DFT results

RPBE gives MoSi2 (space group I4/mmm) (C11b structure, in biaxial tension in (100), equal strains in the plane, free along its normal) (remark: not checked against measurements; in r2SCAN an instability sets in before the peak) a theoretical biaxial strength at the first true-stress peak of 28.0 GPa and an engineering strain at the ideal biaxial strength of 12 %.

GGA-PBEsol predicts that Ta (space group Im-3m) (stretched equally in all directions within (100), thickness unconstrained) (remark: not checked against measurements; the functionals may not fail in the same way; a finer k-mesh gives an earlier, lower first peak) has a theoretical biaxial strength at the first true-stress peak of 22.6 GPa and an engineering strain at the ideal biaxial strength of 14 %.

GGA-PBEsol gives GaN (space group P63mc) (wurtzite, equibiaxial tensile strain in the (0001) plane, out-of-plane stress relaxed) (remark: not checked against measurements) a theoretical biaxial strength at the first true-stress peak of 30.9 GPa and an engineering strain at the ideal biaxial strength of 14 %.

GGA-PBEsol gives Mo (space group Im-3m) (stretched equally in all directions within (100), thickness unconstrained) (remark: not checked against measurements) a theoretical biaxial strength at the first true-stress peak of 29.1 GPa and an engineering strain at the ideal biaxial strength of 8 %.

r²SCAN gives Ir (space group Fm-3m) (stretched equally in all directions within (110), thickness unconstrained) (remark: not checked against measurements; in r2SCAN an instability sets in before the peak) a theoretical biaxial strength at the first true-stress peak of 51.0 GPa, an engineering strain at the ideal biaxial strength of 14 % and a theoretical strength as a fraction of the biaxial elastic modulus of 0.063.

GGA-PBEsol gives Si (space group Fd-3m) (stretched equally in all directions within (100), thickness unconstrained) (remark: not checked against measurements) a theoretical biaxial strength at the first true-stress peak of 13.1 GPa and an engineering strain at the ideal biaxial strength of 14 %.

GGA-PBEsol predicts that NiAl (space group Pm-3m) (stretched equally in all directions within (111), thickness unconstrained) (remark: not checked against measurements; in r2SCAN an instability sets in before the peak) has a theoretical biaxial strength at the first true-stress peak of 29.8 GPa and an engineering strain at the ideal biaxial strength of 18 %.

HSE06 on r2SCAN geometries gives SiC (space group P63mc) (4H, equibiaxial tensile strain in the (11-20) plane, out-of-plane stress relaxed) (remark: not checked against measurements) an estimated ideal biaxial strength σ_max at ε_peak(r2SCAN) of 48.5 GPa.